Computed values

VMo2S4 (C2/m) was studied in r²SCAN, where its net magnetic moment equals 0.0 μB/atom.
Within r²SCAN, Zr$_5$CuSb$_3$ (P6$_3$/mcm, No. 193) is found to have a net magnetic moment of 0.0 μB/atom.
Within r²SCAN, harmonic, La$_3$SiO (Pm$\bar{3}$m, No. 221) (at: R) is found to have a lowest optical phonon at Γ (negative if imaginary) by r2SCAN of 95 cm⁻¹, a highest phonon at Γ without the LO shift by r2SCAN of 389 cm⁻¹, a lowest phonon among the waves that double the cell (negative if imaginary) by r2SCAN of -35 cm⁻¹, a most imaginary phonon (negative, or 0 if there is none) by r2SCAN of -35 cm⁻¹, a top of the phonon spectrum by r2SCAN of 404 cm⁻¹ and a lowest phonon at R (negative if imaginary) by r2SCAN of 30 cm⁻¹.
Within r²SCAN+U+rVV10, Be$_4$CrF$_{11}$ (Pmna, No. 53) is found to have a formation energy of -3.3 eV/atom.